Computed values

LiNbO₃ (lithium niobate) [No. 12]
functional: DFT-PBEsol
structural energy difference relative to the R3̄c form: 19.87 meV per atom